- Mg4SSe2Te (P-4m2), uniaxial strain ∥ [110]: -0.8%: HSE06 hybrid DFT computed smallest direct gap 3.000 eV
- chalcopyrite-type CuN2P, uniaxial strain ∥ [001]: -1.2%: r2SCAN meta-GGA volume 9.5 Å³/atom
- CaPb4S5 (Immm): PET-OMAD-S (machine-learned potential) (remark: without LO-TO splitting) top optical phonon 235 cm-1
- Cl2Cs2F4S (I4/m), same cell size and shape as Cs2SeF4Cl2: AM05 computed smallest direct gap 2.365 eV